DFT results

With r2SCAN+rVV10 on rescaled rev-vdW-DF2 geometries, we obtain for substitutional Cu at a top-layer Si site of the Si-terminated NbSi$_{2}$(10$\bar{1}$2) surface (remark: the same calculation in rev-vdW-DF2 missed its lab check on pure metals; metastable, as the impurity lies lower away from the site) a substitution energy E$_{sub}$ (Cu on the Si site, elemental solid reference states) of 1.90 eV and a solute segregation energy (zero at the corresponding site 4.1 Å deep, negative where this site is more stable) of 0.30 eV.
With BEEF-vdW on rescaled rev-vdW-DF2 geometries, we obtain for I substituting for one Ru atom 2.3 Å beneath the stepped Ru(10$\bar{1}$5) surface (remark: the same calculation in rev-vdW-DF2 missed its lab check on pure metals; metastable, as a structure with a displaced host atom lies over 1 eV lower) an E$_{f}$(I_Ru) vs. HI(g) − 0.5 H$_{2}$(g) and solid Ru of 3.36 eV and a solute segregation energy (zero at the corresponding site 3.9 Å deep, negative where this site is more stable) of -0.24 eV.
Calculations on Pt in place of one Al atom 4.1 Å below the Al/Co-terminated CoAl(110) surface with rev-vdW-DF2 (remark: this method missed its lab check on pure metals; run without spin, though it may be magnetic) yield a substitution energy E$_{sub}$ (Pt on the Al site, elemental solid reference states) of 1.82 eV.
With RPBE on rescaled rev-vdW-DF2 geometries, we obtain for Ru substituting for one Mo atom 2.3 Å beneath the stepped Mo(321) surface (remark: the same calculation in rev-vdW-DF2 missed its lab check on pure metals) a substitution energy E$_{sub}$ (Ru on the Mo site, elemental solid reference states) of 0.76 eV and a solute segregation energy (zero at the corresponding site 4.0 Å deep, negative where this site is more stable) of 0.25 eV.
Calculations on substitutional In at a top-layer Si site of the Si-terminated IrSi(011) surface (indexed with b < a < c) with BEEF-vdW on rescaled rev-vdW-DF2 geometries (remark: the same calculation in rev-vdW-DF2 missed its lab check on pure metals) yield a formation energy of substitutional In at the Si site relative to InH$_{3}$(g) − 3/2 H$_{2}$(g) and Si(s) of -1.43 eV.
Calculations on the Si-terminated CoSi$_{2}$(111) surface with one Si atom at 1.5 Å depth replaced by H (H sits at the side of the vacancy, whose formation is included) with RPBE on rescaled rev-vdW-DF2 geometries (remark: the same calculation in rev-vdW-DF2 missed its lab check on pure metals; the thin clean slab is slightly more stable with its upper planes slid; metastable, as the impurity lies lower away from the site) yield a substitution energy (H taken from gaseous ½ H2, Si returned to solid Si) of 2.25 eV and a solute segregation energy (zero at the corresponding site 6.1 Å deep, negative where this site is more stable) of 0.15 eV.
Calculations on substitutional Rh on the Zr site in amorphous ZrB$_{2}$ (site average) with RPBE on r2SCAN geometries (remark: not checked against measurements; a learned potential made the glass) yield a substitutional energy with respect to bulk rhodium and bulk zirconium of 1.22 eV.
Calculations on carbon substituted for one ruthenium atom 2.2 Å beneath the CsCl-type RuSi(110) surface terminated by both ruthenium and silicon (C displaced from the lattice site after relaxation) with RPBE on rescaled rev-vdW-DF2 geometries (remark: the same calculation in rev-vdW-DF2 missed its lab check on pure metals; metastable, as the impurity lies lower away from the site) yield a ΔE for host + CH$_{4}$(g) → host with C in place of one Ru + 2 H$_{2}$(g) + Ru(s) of 5.12 eV and a solute segregation energy (zero at the corresponding site 4.2 Å deep, negative where this site is more stable) of -0.19 eV.
Calculations on platinum incorporated at one aluminum lattice site in the surface plane of Al-terminated gamma-phase TiAl(110) (Miller indices refer to the four-atom cell) with rev-vdW-DF2 (remark: this method missed its lab check on pure metals) yield a substitution energy E$_{sub}$ (Pt on the Al site, elemental solid reference states) of -1.06 eV and a solute segregation energy (zero at the corresponding site 5.5 Å deep, negative where this site is more stable) of 0.14 eV.
Calculations on substitutional Si at a site 1.9 Å below the Pd(100) surface with rev-vdW-DF2 (remark: this method missed its lab check on pure metals) yield a substitution energy E$_{sub}$ (Si on the Pd site, elemental solid reference states) of -2.06 eV and a solute segregation energy (zero at the corresponding site 3.9 Å deep, negative where this site is more stable) of -0.07 eV.
With RPBE on rescaled rev-vdW-DF2 geometries, we obtain for Ru in place of one Si atom 4.4 Å below the Co/Si-terminated CoSi(100) surface (remark: the same calculation in rev-vdW-DF2 missed its lab check on pure metals; the clean slab may be magnetic) a substitution energy E$_{sub}$ (Ru on the Si site, elemental solid reference states) of 2.62 eV.
Calculations on B in place of one Rh atom in the top plane of the Rh(110) surface (B relaxes off the site) with RPBE on rescaled rev-vdW-DF2 geometries (remark: the same calculation in rev-vdW-DF2 missed its lab check on pure metals) yield a formation energy of substitutional B at the Rh site relative to BH$_{3}$(g) − 3/2 H$_{2}$(g) and Rh(s) of -1.20 eV and a solute segregation energy (zero at the corresponding site 5.2 Å deep, negative where this site is more stable) of -1.22 eV.
With RPBE on rescaled rev-vdW-DF2 geometries, we obtain for Ti_Si in NiSi(111) (Ni/Si-terminated, site depth 0.3 Å) (Ti relaxes to an off-site position, axes chosen so that b < a < c) (remark: the same calculation in rev-vdW-DF2 missed its lab check on pure metals) a substitution energy E$_{sub}$ (Ti on the Si site, elemental solid reference states) of 0.01 eV and a solute segregation energy (zero at the corresponding site 4.9 Å deep, negative where this site is more stable) of -0.49 eV.
Calculations on F in place of one Si atom in the top plane of the Si-terminated NiSi2(111) surface (F relaxes off the site) with RPBE on rescaled rev-vdW-DF2 geometries (remark: the same calculation in rev-vdW-DF2 missed its lab check on pure metals) yield an E$_{f}$(F_Si) vs. HF(g) − 0.5 H$_{2}$(g) and solid Si of 1.10 eV and a solute segregation energy (zero at the corresponding site 4.6 Å deep, negative where this site is more stable) of -0.89 eV.
Calculations on C in place of one Ir atom in the top plane of the Ir(111) surface (C relaxes off the site) with RPBE on rescaled rev-vdW-DF2 geometries (remark: the same calculation in rev-vdW-DF2 missed its lab check on pure metals; metastable, as the impurity lies lower away from the site) yield a ΔE for host + CH$_{4}$(g) → host with C in place of one Ir + 2 H$_{2}$(g) + Ir(s) of 3.98 eV and a solute segregation energy (zero at the corresponding site 4.4 Å deep, negative where this site is more stable) of -0.64 eV.
With r2SCAN+rVV10 on rescaled rev-vdW-DF2 geometries, we obtain for one sulfur atom replacing silicon in the outermost plane of the silicon-terminated (111) face of TiSi$_{2}$ in the C54 structure (a < b < c setting) (remark: the same calculation in rev-vdW-DF2 missed its lab check on pure metals; the clean surface is partly reconstructed) an energy to replace one silicon atom with sulfur, using gaseous H$_{2}$S minus H$_{2}$ as the source and solid silicon as the sink of -1.33 eV and a solute segregation energy (zero at the corresponding site 4.4 Å deep, negative where this site is more stable) of -1.41 eV.